Computed values

| Crystal | Case | Theory | Remark | Result |
|---|---|---|---|---|
| InGaZnO4 in the amorphous state | O atom (bonded to 3 In; 3.42 Å from the defect) at an O vacancy (charge +2; the missing O was bonded to 2 In and 1 Ga; nearest metals Ga at 2.1 Å, In at 2.5 Å, In at 2.5 Å, Ga at 2.6 Å and Ga at 3.3 Å) | HSE06 on r2SCAN geometries | such values missed their lab check; a learned potential made the glass | ¹⁷O quadrupole coupling constant (C_Q) 5.31 MHz |
| silicon-I | (Ga_Si + In_Si) complex, charge -1, spin 1/2, about C3v symmetry, nucleus: Ga with 3 Si at 2.36 to 2.37 Å and 1 In at 2.68 Å, part of the defect and with the most spin | DD-PBE0 on HSE06 geometries | - | Voronoi spin population of the atom 0.257 electrons |